crystal  space group  case  theory  remark  result
BaGe2O5  C2/c  -  PBEsol  -  theoretical band gap 2.25 eV
zirconium titanium platinum silicide (ZrTi$_2$Pt$_3$Si$_3$)  P3m1  +2% biaxial strain in the (0001) plane  r²SCAN  -  volume 18.0 Å³ per atom
MoCs$_2$OBr$_5$  I4mm  -  HSE06  -  net magnetic moment 0.11 μB per atom
Pt3S  Cmcm  -  MACE-MPA-0 (machine-learned potential)  doubtful: it relaxed to a cell whose proportions differ from the given one's by over 8%  formation energy -0.01 eV per atom
Cs2CaMgP2  P-4m2  -  PBEsol  -  mean electron effective mass 0.29 electron masses
intermetallic ZrTiTa$_4$Mo$_6$  C2/m  at 2.5 GPa  PET-OMat-S (machine-learned potential)  without LO-TO splitting  highest zone-center phonon frequency 249 cm⁻¹
lithium hydroselenide (LiHSe)  Cc  -0.8% uniaxial strain along [001]  PBEsol  -  energy relative to the unstrained cell 0.088 meV/atom; uniaxial stress, positive in tension -0.200 GPa
intermetallic Y$_2$ZnPt$_3$  R-3m  -  HSE06  -  elastic constant C33 257.6 GPa; elastic constant C44 26.93 GPa; Poisson's ratio (Hill average) 0.328; longitudinal speed of sound in a polycrystal 4.203 km/s; transverse speed of sound in a polycrystal 2.126 km/s; elastic Debye temperature 268.6 K